First-principles data

pristine (10-10) facet of β-phase Si3N4, surface Si atom (bonded to 4 N; 0.6 Å below the adsorbate-free surface's top heavy atom; one of 3 alike) beside intact adsorbed SiMe3(NMe2), coverage 0.76 per nm² / r2SCAN+rVV10 (remark: a bond of the surface opens) / shortest Si–N bond length: 1.68 angstrom / d_max(Si–N): 2.08 angstrom
beta-Ga2O3 (space group C2/m), Hf on Ga's site next to a vacancy of Ga, charge -2, on the Ga site with 4 O at 1.84 to 1.87 Å / r2SCAN meta-GGA / avg. Bader charge (2 O sites, 2.0 Å from defect center): -1.30 e / avg. Bader charge (4 O sites, 2.1 Å from defect center): -1.31 e / avg. Bader charge (4 Ga sites, 2.9 Å from defect center): 1.97 e / avg. Bader charge (3 Ga sites, 3.4 Å from defect center): 1.92 e / avg. Bader charge (2 O sites, 3.8 Å from defect center): -1.27 e
reaction Rh(EtCp)(cod)* → Rh(cyclo[CCH2CH2CHCHCH2CH2CH])(EtCp)* + H* on Rh(211) precovered with 11.2 H per nm², 1.78 nm² cell, cod: 1,5-cyclooctadiene / harmonic transition-state theory on rev-vdW-DF2 (remark: this method missed its lab check on clean surfaces' barriers; an adsorbate's ring lies on the surface, and has nearly left its metal; the barrier may be too high, as the path starts above the reactants' lowest state; may be too fast, as any rise to the separated fragments isn't counted) / log10 of the forward rate constant in s⁻¹ at 200 °C: 6.4 / log10 of the forward rate constant in s⁻¹ at 300 °C: 7.5 / log10 of the forward rate constant in s⁻¹ at 400 °C: 8.3
hydroxylated monoclinic ZrO2(-111), with 4.5 bridging OH per nm², O atom (bonded to C; one of 2 alike) of intact adsorbed tricarbonyl(1,3-cyclohexadiene)ruthenium, coverage 0.75 per nm² / HSE06 ΔSCF on r2SCAN+rVV10 geometries (remark: not checked against measurements) / core-level O 1s binding-energy shift (relative to O bonded to C in gaseous Ru(chd)(CO)3): -0.37 eV
Gd-substituted Pbca HfO2 (antipolar orthorhombic), Gd/(all cations) = 6.25%, compensating O vacancy site fraction = 1.56%, clamped to the polar phase's (001) plane at 0% biaxial strain, in its own lowest orientation, one quasi-random Hf30Gd2O63 cell / r2SCAN+rVV10 / Bader charge of Gd (average): 2.21 e / Bader charge of Hf (average): 2.73 e / Bader charge of O (average): -1.37 e
amorphous SiO2 with 4.1 × 10¹⁴ OH groups/cm², reaction O-H* + O-SnMe3* → (O)2SnMe2* + CH4 (later ligand exchange; following O-H* + SnMe4 → O-SnMe3* + CH4; the grafted Sn is bonded to one O of the surface), 1.45 nm² cell / rev-vdW-DF2//r2SCAN+rVV10 (remark: not checked against measurements; may be largely strain; one patch of a glass that a learned potential made) / E(separated products) − E(initial state): -0.22 eV / reaction energy with the products still adsorbed: -0.41 eV / energy cost of releasing the product molecule from the surface into the gas phase: 0.19 eV
amorphous HfO2 with 6.7 OH per nm², then modified (OH replaced by Cl: 6.7 per nm²), recoil ejection of HfCl from the surface, kick along the outward normal to the group HfCl as a whole, which has 2 Hf-O and 3 Hf-Cl bonds to the surface and whose Hf lies 2.37 Å below the highest atom, 1.19 nm² cell at 0 K / r2SCAN meta-GGA (remark: a learned potential made the glass) / mean hafnium-oxygen bond length to the surface before the kick: 1.97 angstrom / mean hafnium-chlorine bond length to the surface before the kick: 2.60 angstrom / Hf–Cl distance inside the group before the recoil kick: 2.38 angstrom / Q_Bader(group) before recoil: 1.84 e / net atomic charge from Bader analysis of the Hf atom about to be kicked: 2.48 e / mean Bader charge on the bonded Cl neighbors before the kick: -0.65 e
alpha-aluminium oxide (space group R-3c), pair made of an interstitial copper atom and zinc at the aluminum position (Cu_{i}–Zn_{Al}), charge +1, spin 1/2, about C1 symmetry, nucleus: O with 3 Al at 1.85 to 2.03 Å, 1 Cu at 1.96 Å and 1 Zn at 2.13 Å, 1.96 Å from the atom with the most spin / r2SCAN on HSE06 geometries (remark: the sign means little, as η is near 1) / CQ(¹⁷O): -1.98 MHz
InGaZnO4 (space group R3m) doped with 1.4×10²¹ cm⁻³ Re on 11.1% of the In sites, crystal with Ga and Zn in separate layers, periodic array of neutral dopants, at the undoped r2SCAN lattice, no spin-orbit coupling / HSE06 on r2SCAN geometries (remark: this method missed its lab check) / Fermi level position with respect to the valence band edge (EF − Ev): 4.199 eV / increase in the optical gap ΔEg,opt: 1.216 eV / electron optical effective mass: 0.482 m0 / unscreened plasma energy ħω_p: 1.98 eV
Cl-terminated Ge(111) (one Cl per surface Ge atom), etch step (*Ge)3GeCl + F(g) → (*Ge)2GeClF + *Ge• (F• breaking the Ge-Ge back bond), 1.25 nm² cell / HSE06-D3(BJ)//r2SCAN+rVV10 (remark: its electronic state is in doubt; its k-points omit Γ, so the gap may be too wide) / calculated thin-slab E_gap incl. surface states after reaction and desorption of any volatile product: 0.53 eV / E_HOMO − E_vac of the slab (after the step, any gaseous product desorbed): -6.38 eV / vacuum-referenced energy of the slab's lowest unoccupied state after reaction and desorption of any volatile product: -5.85 eV
AlN(0001), with three F for every four top Al atoms, Cl atom (bonded to Si, and to Al of the surface; Cl-Si 2.34 Å, Cl-surface Al 2.33 Å; one of 2 alike) of intact adsorbed SiCl4, coverage 1.00 per nm² / r2SCAN ΔSCF on r2SCAN+rVV10 geometries (remark: not checked against measurements; the slab has an unscreened polarization field; at best metastable, as a reacted form is lower; a bond of the surface opens) / Cl 2p3/2 BE shift (reference: Cl attached to Si in SiCl4 vapor): -0.68 eV / Cl 2p3/2 BE shift, initial-state part (reference: Cl bonded to Si in gas-phase SiCl4): 0.88 eV / final-state contribution to the Cl 2p3/2 core-level shift relative to Cl bonded to Si in gas-phase SiCl4: -1.56 eV
InGaZnO4 (indium gallium zinc oxide) (space group P2/m), pair made of tungsten at the indium position and lithium at the zinc position (W_{In}–Li_{Zn}), Ga and Zn ordered in rows, charge 0, spin 1, on the In site with 6 O at a mean 2.19 Å, about C1 symmetry, nucleus: Zn with 4 O at 1.96 to 2.03 Å, 3.55 Å from the atom with the most spin / DD-PBE0 on HSE06 geometries (remark: sensitive to the k-mesh) / CQ(⁶⁷Zn): 7.15 MHz / spin-up minus spin-down electron count in the atom's Voronoi cell: 0.002 electrons
tetragonal (P42/nmc) ZrO2 with Ga on 9.38% of the cation sites and V on 9.38% of the cation sites, stress-free, one quasi-random Zr26Ga3V3O64 cell / r2SCAN meta-GGA (remark: not checked against measurements; the tetragonal cell is distorted, and is tetragonal only on average) / calculated E_gap (counting any defect levels): 2.5 eV
TaCl5 adsorption complex on an isolated two-dimensional WSe2 single layer, coverage 0.66 per nm², intact / HSE06-D3//r2SCAN+rVV10 (remark: not checked against measurements) / adsorption energy E_ads (negative = exothermic): -0.93 eV
MoS2 monolayer in which one upper S atom in 16 is vacant, etch step COF2(g) → COF (near the surface, with no covalent bond to it) + F (on 3 Mo) (COF2 breaking its C-F bond), 1.40 nm² cell / RPBE//r2SCAN+rVV10 (remark: not checked against measurements) / activation energy from the adsorbed state: 1.86 eV / relative TS energy (separated reactants = 0): 1.99 eV / back-reaction barrier: 0.42 eV / largest energy rise from any state to a later one on the reaction profile (overall barrier): 1.99 eV
C (carbon) (space group Fd-3m), substitutional zinc (Zn_{C}), neutral, 2 unpaired electrons, 1e20 defects/cm³ / r2SCAN + T-matrix and Boltzmann transport (remark: this method missed its lab check; leaves out scattering by the defect's spin or reorientation; rough, as its spin state depends on the k-points) / lattice thermal conductivity suppression (1 − κL/κL,0) at 300 K: 87 % / additional thermal resistivity at 300 K: 2.8 m K/kW
rock-salt magnesia, pair made of a magnesium vacancy defect and titanium at the magnesium position (Vac_{Mg}–Ti_{Mg}), charge -2, spin 1, about C2v symmetry, nucleus: Ti with 6 O at 2.09 to 2.21 Å, part of the defect and with the most spin / PBEsol on HSE06 geometries (remark: transition-metal guests' couplings missed their lab check; much of the isotropic part may be the PAW potential's error; the orbital term is left out, and may be large) / ⁴⁷Ti isotropic hyperfine coupling constant: 29.1 MHz
O adsorbed as a single atom on Ru(0001) carrying 3.1 CH3C(NCH3)2 fragments/nm², 1.59 nm² cell, Me-amd: N,N'-dimethylacetamidinate / rev-vdW-DF2 (remark: this method missed its lab check on clean surfaces; the clean surface's cell may differ in width) / change in adsorption energy relative to the clean surface (positive = weaker binding): 0.05 eV
clean (110) surface of molybdenum, one impact of a neutral 35 eV Ar atom, incident along the normal, aimed at a point 0.1 Å from the highest Mo atom, on a line that passes 0.10 Å from Mo at the top and 1.47 Å from Mo 2.1 Å below the top, slab at 0 K, at the moment of the greatest force on the projectile / PBEsol on r2SCAN geometries (remark: not checked against measurements; one trajectory, not a mean) / potential energy referenced to the undisturbed surface and a distant projectile: 24.85 eV
8-formula-unit SrHfO3 perovskite supercell with 1 In substituted for Hf and 1 F for O, lowest arrangement found, stress-free, space group P1, pseudocubic axes a ≤ b ≤ c / DFT (PBEsol) (remark: not checked against measurements) / lattice constant a: 4.077 angstrom / cell parameter along the b axis: 4.077 angstrom / c lattice parameter: 4.087 angstrom / V per formula unit: 67.93 Å^3 / mean angle subtended at a shared anion by adjacent octahedral cations: 155.5 degrees / maximum deviation of the cell angles from 90°: 0.5 degrees
the reaction Ni(CH2CHCH2)2* → Ni(CH2CHCH2)* + CH2CHCH2* on Si-terminated NiSi2(111) precovered with 5.2 I per nm², 1.15 nm² cell / harmonic transition-state theory on rev-vdW-DF2 (remark: this method missed its lab check on clean surfaces' barriers; may be too fast, as any rise to the separated fragments isn't counted) / log10 of the forward rate constant in s⁻¹ at 200 °C: 11.2 / log10 of the forward rate constant in s⁻¹ at 300 °C: 11.6 / log10 of the forward rate constant in s⁻¹ at 400 °C: 11.9 / log10 of the reactive sticking coefficient at 300 °C, neglecting site blocking by the layer: 0.0
wurtzite-phase ZnO in which sulfur occupies 4.17% of the anion positions, stress-free, Zn48O46S2 cell, uniform polarization reversal through the layered hexagonal structure / HSE06 on r2SCAN+rVV10 geometries (remark: not checked against measurements) / polarization switching barrier: 153.1 meV per formula unit
4H-carborundum (space group P63mc), pair made of an interstitial fluorine atom and a silicon vacancy defect (F_{i}–Vac_{Si}), on the hexagonal site of Si, net spin 0 μB at charge +1 and 1 μB at charge 0 / HISS (remark: the same atoms are lower as another defect; the spin is unsure; such values missed their lab check) / photon energy of vertical emission on electron capture at charge +1, if radiative: 2.80 eV / vertical excitation energy from the VBM to the defect level, initial charge state +1: 0.88 eV
layered hexagonal (held flat) GaN with Li on 8.33% of the cation sites and Ti on 16.7% of the cation sites, stress-free, one quasi-random Ga36Ti8Li4N48 cell / DFT (PBEsol) (remark: not checked against measurements) / energy referenced to the wurtzite polymorph: 264.4 meV per formula unit
the aqueous cleavage of the Si-N bond of Si(NHSiH3)F2-NHSiH3 (a cluster model of silicon nitride) by two HF, 3 further explicit waters, etchant at 1 mol/L, its parts already together, associative path / ωB97M-V/SMD//B3LYP-D4 (remark: this method missed its lab check) / ΔE_elec of the reactant complex vs. separated reactants: -24.1 kJ mol⁻¹ / electronic energy of TS1 (Si–F bond formation and H transfer) relative to the separated reactants: -15.9 kJ mol⁻¹ / electronic energy of intermediate 1 (adduct) referenced to the infinitely separated reactants: -55.2 kJ mol⁻¹ / second-step (H transfer) transition-state electronic energy relative to the reactants at infinite separation: -48.9 kJ mol⁻¹ / ΔE_elec of INT2 (adduct) vs. separated reactants: -78.4 kJ mol⁻¹ / electronic energy change from the separated reactants to transition state 3 (hydrogen transfer): -55.2 kJ mol⁻¹
ZrN (zirconium mononitride) (space group Fm-3m), under a constant hydrostatic tension of 2 GPa, in tension along [111], other stresses relaxed, stress and strain counted from the hydrostatic state / r2SCAN meta-GGA / smallest Christoffel matrix eigenvalue ρv² over all directions at 15% tensile strain: 57.6 GPa / smallest Christoffel matrix eigenvalue ρv² over all directions at 17.5% tensile strain: 33.8 GPa
a-In2O3, 12 non-hydroxyl O atoms (those within 4 Å of the defect) at interstitial H (charge +1; as a hydroxyl; nearest metals In at 2.6 Å, In at 2.6 Å, In at 2.6 Å, In at 2.7 Å and In at 2.8 Å) / r2SCAN meta-GGA (remark: not checked against measurements; a learned potential made the glass; without the cell's charged background, about 0.2 eV higher per unit of positive charge) / mean O 1s binding energy shift in the initial-state approximation, relative to the same atoms without the defect: 0.12 eV
La,V-codoped polar orthorhombic Hf0.5Zr0.5O2 (Pca2₁) with 9.38% La and 9.38% V on the cation sites, stress-free, one quasi-random Hf13Zr13La3V3O64 cell / DFT (PBEsol) (remark: not checked against measurements; the polar phase is strongly distorted) / a: 5.370 angstrom / unit-cell edge b: 5.063 angstrom / c-axis lattice constant: 5.107 angstrom
a C dangling bond (backed by three C, a C on a Si site of the top layer) near the interface of SiO2 on the polar faces of 4H-SiC (model 4), 0.9 Å into the 4H-SiC from interface 1, the Si face, (0001), of 4H-SiC against SiO2, total charge -1, reaction: C-H → bare C + H in a nearby bond / r2SCAN + harmonic transition-state theory (remark: one path at one site in one model; the bonds that change differ from those named; the products have a lower arrangement; only H's modes are counted, with one too many at the saddle; no tunnelling; the same calculation in HSE06 missed its lab check) / hydrogen-to-deuterium isotope effect on the backward reaction rate at 125 °C: 1.3 / hydrogen-to-deuterium isotope effect on the backward reaction rate at 400 °C: 1.1
C-substituted InAlP2 (P-4m2, 6.25% of Al atoms replaced, dopant density 6.8×10²⁰ cm⁻³), ordered alloy, periodic array of neutral dopants, at the undoped r2SCAN lattice, site symmetry m, no spin-orbit coupling / LAK on r2SCAN geometries (remark: not checked against measurements; another form is close in energy, and other methods may prefer it) / calculated lowest minority-spin in-gap impurity band centre, E − E_VBM: 1.57 eV / calculated bottom of the lowest in-gap impurity band (minority spin) above the VBM: 1.47 eV / calculated EIB,top − E_VBM for the lowest minority-spin in-gap impurity band: 1.63 eV / filling of the lowest minority-spin dopant-induced band in the energy gap: 0.0 % / C weight of the lowest minority-spin impurity band in the band gap: 35 % / projected weight on the carbon dopant's neighbours of the lowest minority-spin impurity band in the band gap: 18 %
TiSi (titanium monosilicide) (space group Pnma), lithium at the titanium position (Li_{Ti}), rich limits set by the pure elements or spontaneous vacancies, ignoring other compounds / RPBE on r2SCAN geometries (remark: not checked against measurements) / dissolution energy of Li from bulk Li (Ti-rich): 1.92 eV / dissolution energy of Li from bulk Li (Si-rich): 0.44 eV
HfZrO4 (hafnium zirconate) (space group P-1), rhenium at the zirconium position (Re_{Zr}), an ordered alloy / DD-RSH-CAM (remark: a further charge may be stable) / most positive stable charge state: 3 e / lowest thermodynamically stable charge state: -5 e